1. amorphous 2:1:2 indium-gallium-zinc oxide, In atom (neighbours O at 2.00, 2.06, 2.14, 2.19 and 2.33 Å; nearest metal Zn at 2.84 Å; 2.23 Å from the defect) at an O vacancy (charge +2; the missing O was bonded to 2 In and 1 Ga; nearest metals Ga at 2.0 Å, In at 2.2 Å, In at 2.5 Å, Ga at 3.3 Å and Zn at 3.6 Å): LAK on r²SCAN geometries (remark: such values missed their lab check, which had only other elements; a learned potential made the glass; includes a lasting rearrangement of the glass) nuclear quadrupole interaction constant C_Q(¹¹⁵In) -349 MHz, EFG asymmetry parameter η 0.25
2. ordinary O atom close to the interface between amorphous Al₂O₃ and the underlying SnO(001), 6.0 Å into the amorphous Al2O3 from interface 1, total charge +1, reaction: O-H → H on another O, sought towards the channel's middle: r²SCAN+rVV10 (remark: one path at one site in one model; the products have a lower arrangement; not checked against measurements) back-reaction barrier, Eb,rev 0.13 eV, energy of the final state relative to the initial state 0.46 eV
3. rutile SnO₂ (space group P4₂/mnm), Bi substitutional on Sn (Bi_Sn), net spin 1 μB at charge 0 and 0 μB at charge -1: HISS (remark: such barriers missed their lab check, and real ones can be far lower) electron capture barrier Eb (classical, CCD, initial charge state q = 0) 0.00 eV, ΔEb for e⁻ capture (Marcus), initial charge state 0 0.00 eV, classical hole trapping barrier from configuration-coordinate potential energy curves, defect charge -1 before capture 1.49 eV, activation barrier for capture of a hole at charge -1, Marcus model 1.21 eV
4. amorphous 5:1:6 indium-gallium-zinc oxide, Zn atom (bonded to 4 O; 3.24 Å from the defect) at an O vacancy (charge 0; the missing O was bonded to 1 In and 2 Zn; nearest metals In at 1.3 Å, Zn at 1.7 Å, Zn at 2.7 Å, Zn at 2.8 Å and Zn at 3.2 Å): r2SCAN (remark: such values missed their lab check; a learned potential made the glass; includes a lasting rearrangement of the glass; the sign means little, as η is near 1) zinc-67 quadrupolar coupling C_Q 37.5 MHz, EFG asymmetry parameter η 0.94
5. amorphous In-Ga-Zn oxide (In:Ga:Zn = 3:2:1), O atom (neighbours Ga at 1.86 Å (which has 4 O), Ga at 1.98 Å (5 O), In at 2.18 Å (6 O), In at 2.26 Å (5 O); 3.97 Å from the defect) at an O vacancy (charge 0; the missing O was bonded to 2 In and 1 Ga; nearest metals In at 1.7 Å, In at 1.9 Å, Ga at 2.6 Å, Ga at 3.1 Å and Ga at 3.4 Å), 1 eV broadening, energy scale calibrated to ZnO's measured peak: r²SCAN with a full core hole (remark: such values missed their lab check; a learned potential made the glass) photon energy at which the O K-edge absorption cross section first reaches 0.25 Mb 532.74 eV, centre of gravity of the oxygen K-edge X-ray absorption spectrum over 528–548 eV 538.82 eV, O K-edge NEXAFS peak position (1st of 3) 534.9 eV, O K-edge absorption peak energy (2nd of 3 peaks) 539.0 eV, position of the 3rd of 3 oxygen K-edge X-ray absorption peaks 540.4 eV
6. GaAs (space group F-43m), interstitial Be at the Ga core of the 30° Shockley partial, Burgers vector 1/6⟨112⟩, line along ⟨110⟩, glide plane (111), core structure: glide set, with its core atoms paired along the line, one defect per 16.0 Å of line: dielectric-dependent r²SCAN hybrid on r²SCAN geometries (remark: the same calculation in r2SCAN missed its lab check in Si; the core shifts or is rebuilt, so it depends on the defects' spacing; includes the potential of a charged line, which depends on the cell) dislocation binding energy of the defect with charge +2, positive if attractive 1.42 eV
7. the reaction AlH(CH3)2* → AlH(CH3)* + CH3* on Al-terminated γ-TiAl(110) precovered with 3.7 CH3CH(CH3)O per nm², 1.37 nm² cell: harmonic transition-state theory on optB88-vdW//rev-vdW-DF2 (remark: the same calculation in rev-vdW-DF2 missed its lab check on clean surfaces' barriers; the layer rearranges into a higher form than its reference, and a lower one may exist; the search may have missed a lower arrangement of the layer; the barrier may be far too high, as the top wasn't joined to the reactant; any barrier to entering the layer is left out; no saddle, as the path falls straight to the products; further bonds break past the saddle) log10(sr) at 300 °C, with sr the reactive sticking coefficient without blocking by the layer -1.1
8. Ge DB backed by three Ge atoms near the Ge(001)/Al₂O₃ interface, 0.7 Å into the Ge from interface 1, the upper (001) face of Ge against Al2O3, total charge 0, reaction: Ge-H → bare Ge + H on a nearby anion: HSE06 (remark: one path at one site in one model; not checked against measurements) activation energy of the forward reaction 0.06 eV, back-reaction barrier, Eb,rev 1.31 eV, energy of the final state relative to the initial state -1.25 eV
9. CH₃OH* → CH₃O* + H* on Ru(101̄5) precovered with 0.6 cymene nm⁻², 1.69 nm² cell, cymene: p-cymene: r²SCAN+rVV10//rev-vdW-DF2 (remark: not checked against measurements; the search may have missed a lower arrangement of the layer) ΔE of reaction with adsorbates at infinite separation -1.11 eV
10. Pd adatom on a freestanding 1T-phase SnSe₂ monolayer: r²SCAN+rVV10 (remark: depends on the cell's size; the adatom has sunk in, nearly as a split interstitial; such values missed their lab check) (2+/+) CTL above the VBM -0.52 eV, (2+/+) CTL below the CBM 1.63 eV, ε(+2/+1) vs. vacuum -6.86 eV
11. reaction Co(EtCp)2(g) + Si2Cl6(g) + 8 H2(g) → CoSi2(s) + 7 C2H4(g) + 6 HCl(g): ωB97M-V with measured sublimation enthalpies and rev-vdW-DF2's formation energy of the solid (remark: this method missed its lab check) reaction enthalpy at 298 K 4.43 eV
12. monoclinic HfO₂ (space group P2₁/c), Al-In pair (Al_Hf–In_Hf), charge -1, spin 1/2, about C1 symmetry, nucleus: O with 3 Hf at 2.10 to 2.14 Å and 1 O at 2.15 Å, 2.15 Å from the atom with the most spin: r²SCAN on HSE06 geometries (remark: this charge is never the stable one; in a test radical the isotropic part was over 25% off the all-electron value) ¹⁷O hyperfine coupling (Axx + Ayy + Azz)/3 -86.0 MHz, axial component of the ¹⁷O hyperfine tensor, (A∥ − A_iso)/2 -62.1 MHz